First-principles data

Rb2Pt(IO3)6 (R-3) by r2SCAN → I–O nearest-neighbor distance 1.80 Å, Pt–O nearest-neighbor distance 2.00 Å, Rb–O nearest-neighbor distance 2.91 Å
orthorhombic Ca₃Ga₂Ge₃ (Cmcm) by r2SCAN → ρλ product along the least favorable axis 52.9 ×10⁻¹⁶ Ω m²
rhombohedral Ti₂GeN (R3̄m) by r2SCAN → plasma energy ħω_p 5.31 eV, √⟨v_F²⟩ 5.21 ×10⁵ m/s, figure of merit ρ0λ 10.1 ×10⁻¹⁶ Ω m², lowest free-carrier plasma energy 4.08 eV, largest principal plasma frequency 5.83 eV, product of resistivity and electron mean free path along the most favourable axis 8.52 ×10⁻¹⁶ Ω m²
orthorhombic Na₃AlBr₆ (Cmc2₁) by r²SCAN+rVV10 → V/N 30.1 A^3/atom
orthorhombic Ru₄Si₃ (Pnma) by r2SCAN → Ru–Si nearest-neighbor distance 2.39 Å
monoclinic C₉H₆Cd₂Cl₃N₇ (P2₁) by r²SCAN+rVV10 → mean Bader atomic volume of cadmium 15.7 Å³, mean Bader atomic volume of carbon 10.0 Å³, mean Bader atomic volume of nitrogen 13.0 Å³, mean Bader atomic volume of hydrogen 6.3 Å³, mean Bader atomic volume of chlorine 30.4 Å³
orthorhombic EuLuCuTe₃ (Cmcm) by r²SCAN+rVV10 → electron effective mass mn* (density of states) 0.65 m_0, conduction-band effective DOS at room temperature 1.3e+19 cm^-3, energy offset of the next same-spin conduction band 0.30 eV, separation between Ec↑ and Ec↓ 0.05 eV, mh* 15 m_0, effective hole mass for density of states calculations 6.4 m_0
tetragonal Hf₂ZrAl₂ (P4/mbm) by r2SCAN → electron occupation of the 5d subshell per hafnium atom 3.2, normalized first moment of the occupied Hf 5d projected density of states about EF -1.58 eV, electron occupation of the 4d subshell per zirconium atom 2.9, normalized first moment of the occupied Zr 4d projected density of states about EF -1.24 eV, electron occupation of the 3p subshell per aluminum atom 2.3, normalized first moment of the occupied Al 3p projected density of states about EF -2.42 eV